Calculated properties

gaseous Mo(C2H4)(CO), name: carbonyl(ethylene)molybdenum by binary-encounter-Bethe (BEB) theory on G0W0 levels//ωB97X-D3(BJ) (remark: not checked against measurements; a ground state's spin is unsure) → total electron-impact ionization cross section Q<sub>ion</sub>(50 eV) 16.1 Å², total electron-impact ionization cross section Q<sub>ion</sub>(70 eV) 16.6 Å², total electron-impact ionization cross section Q<sub>ion</sub>(100 eV) 15.9 Å², total electron-impact ionization cross section Q<sub>ion</sub>(200 eV) 12.5 Å², total electron-impact ionization cross section Q<sub>ion</sub>(500 eV) 7.34 Å², total electron-impact ionization cross section Q<sub>ion</sub>(1000 eV) 4.44 Å²
a-Ga-Zn-O (cation ratio Ga:Zn = 5:1), Ga atom (bonded to 4 O; 3.77 Å from the defect) at interstitial H (charge -1; as a hydroxyl; nearest metals Ga at 2.4 Å, Ga at 2.6 Å, Zn at 2.7 Å, Ga at 3.0 Å and Ga at 3.2 Å) by LAK on r²SCAN geometries (remark: such values missed their lab check; a learned potential made the glass; metals trap two of the electrons; includes a lasting rearrangement of the glass) → ⁷¹Ga quadrupole coupling C_Q (eQV_zz/h) 24.7 MHz
glassy MgAl<sub>2</sub>O<sub>4</sub>, one triplet O2 molecule, at the migration bottleneck of one glass model, centred 1.03 Å from the nearest atom before gas insertion, tightest contact 1.90 Å from guest O to host Al by rev-vdW-DF2 on r²SCAN+rVV10 geometries (remark: not checked against measurements; a learned potential made the glass; bonds of the glass change; the search can miss sites where the gas takes an electron or reacts; for the intact gas, which may also react with the glass; the gas reacts beyond the saddle; the barrier is only a lower bound for its path; the gas is partly an ion, which semilocal DFT favours; some of the gas's spin passes to the glass; a lower path may be missing) → gas permeation barrier, taken as the maximum insertion energy along the easiest path through the glass with respect to the free gas 3.02 eV, energy barrier for diffusion along the easiest path through the glass (highest point minus lowest-energy site) 2.30 eV
short-circuited Mo(110)/ZrO<sub>2</sub>(001)/Mo(110) capacitor with a polar Pca2_1 film, 8 cation planes thick, bcc Mo strained to fit the film, abrupt single-domain model, polarization counted from cubic fluorite, with 1/2 N added for each outermost cation at its top interface, polarized toward the top interface by LDA on r²SCAN+rVV10 geometries (remark: the same calculation in HSE06 missed its lab check) → φ<sub>Bn</sub> at the interface where P points from the electrode into the film 1.11 eV, E<sub>C</sub> − E<sub>F</sub> at the interface that the polarisation points towards 0.66 eV, hole barrier Φ<sub>h</sub> at the interface with negative bound polarization charge 2.72 eV, hole injection barrier at the electrode to which the polarization points 3.17 eV
α-cristobalite SiO2(101) with 4.9 single silanols per nm², band of the Si-O stretch of OH bonded to Al and Si (one mode per cell) at the reacting site after the step O-SiMe3* + Al2Me6 → O-Al2Me5* + SiMe4 (earlier: SiMe3(NMe2) binds at O-H and loses NMe2 as HNMe2), 1.6 nm² cell by PBEsol (remark: such values missed their lab check in r2SCAN+rVV10; the product may have lower forms) → harmonic frequency ω 801 1/cm
a-Ga-Zn-O (cation ratio Ga:Zn = 1:5), Zn atom (with a share of the trapped electrons; neighbours O at 1.99, 2.15 and 2.15 Å; nearest metal Zn at 2.42 Å; 1.63 Å from the defect) at an O vacancy (charge 0; the missing O was bonded to 1 Ga and 2 Zn; nearest metals Zn at 1.6 Å, Zn at 1.6 Å, Ga at 2.4 Å, Zn at 2.7 Å and Zn at 2.8 Å) by r2SCAN (remark: such values missed their lab check; a learned potential made the glass) → ⁶⁷Zn C_Q -16.9 MHz, η (EFG) 0.70
chd adsorbed on Ru(0001) precovered with 2.5 acac per nm², 1.59 nm² cell, acac: acetylacetonate, chd: 1,3-cyclohexadiene by optB88-vdW//rev-vdW-DF2 (remark: the same calculation in rev-vdW-DF2 missed its lab check on clean surfaces) → adsorption energy, with more negative values meaning stronger binding -1.40 eV
gaseous AsH(CF3), name: hydrido(trifluoromethyl)arsenic by G0W0@ωB97X-D3(BJ)//ωB97X-D3(BJ) (remark: not checked against measurements) → BE of occupied level 1 (levels counted from the highest, degeneracies grouped) 9.9 eV, BE of occupied level 2 (levels counted from the highest, degeneracies grouped) 11.3 eV, BE of occupied level 3 (levels counted from the highest, degeneracies grouped) 11.7 eV, BE of occupied level 4 (levels counted from the highest, degeneracies grouped) 13.0 eV, BE of occupied level 5 (levels counted from the highest, degeneracies grouped) 15.3 eV, BE of occupied level 6 (levels counted from the highest, degeneracies grouped) 15.9 eV
B1 magnesium oxide, Pd<sub>Mg</sub> center, charge +1, spin 1/2, about D4h symmetry, nucleus: Mg with 6 O at 2.07 to 2.15 Å, 3.01 Å from the atom with the most spin, mean of 8 alike by DD-PBE0 on HSE06 geometries (remark: the isotropic part lacks core polarization) → isotropic hyperfine constant a(²⁵Mg) 0.59 MHz, anisotropic ²⁵Mg hyperfine coupling constant b (A∥ = a + 2b) -0.12 MHz
ferroelectric lithium tantalate, Ti<sub>Li</sub> center by HSE06 (remark: less sure for a partly filled d or f shell; a charge may not be stable; the host's gap is unsure; this method missed its lab check) → transition level ε(0/1+) measured down from the CBM 0.31 eV, transition level ε(1−/0) measured down from the CBM 0.15 eV
diamond (carbon), La<sub>C</sub> center, charge state -1 by HSE06 (partly with r²SCAN force constants) + T-matrix (remark: not checked against measurements; from a small supercell, whose images affect the defect strongly) → minimum resonant phonon-scattering frequency, sharp or broad, from the phase shifts δ(ω) 4.3 THz
Al<sub>2</sub>SbAs (P-4m2), Bi<sub>Sb</sub> center, atomically ordered alloy by r²SCAN+rVV10 → QTAIM charge of the Bi atom with the defect in the 0 charge state -1.76 e